compound; symmetry; case; functional; result
Na2LiNb2O6; C2/m; -; DFT-r2SCAN; net magnetization 0.00 Bohr magnetons per atom
HgInSb2; R-3m; -; r2SCAN+rVV10; V/N 26.9 Å3/atom
CrAl3C3; R3m; -; DFT-PBEsol; "volumetric mass density 3.57 g/cc; energy above the convex hull of competing phases 226 meV atom⁻¹; total density of states (TDOS) at EF 0.19 per eV per atom"
TiTaN3; Ibca; (111) surface; DFT-r2SCAN; ionization energy 5.93 eV
Mn8Al4B8PoO24S; P-42m; -; r2SCAN+U; "maximum local magnetic moment 4.15 μ_B; spontaneous magnetization 0.00 T; energy advantage of parallel spin alignment over the best alternative arrangement -16 meV per magnetic atom"
ScWP2; Pnma; -; the learned potential PET-MAD, at its own relaxed structure and not DFT's; "MLIP-relaxed volume 16.76 Å3/atom; MLIP formation energy (MLIP-relaxed structures) -0.817 eV atom⁻¹; formation energy with respect to competing phases, with relaxations and energies from the same ML interatomic potential 239 meV atom⁻¹"
YNiO(BO3); Pnma; -; r2SCAN+U; V/N 11.2 Å3/atom
Fe2SiO3Se; Pbcm; -; r2SCAN+rVV10; net magnetization 0.00 Bohr magnetons per atom